{"formula": "S diffusion along the (11-22)[1-100] symmetric tilt grain boundary in hcp Ru", "xc": "r²SCAN", "remark": "this method missed its lab check", "S–V pair migration energy along [1-100] (Ru sites) [eV]": 2.38, "S–V pair migration energy along [11-2-3] (Ru sites) [eV]": 2.00, "S interstitial(cy) migration barrier along [1-100] [eV]": 2.53, "S interstitial(cy) migration barrier along [11-2-3] [eV]": 1.88}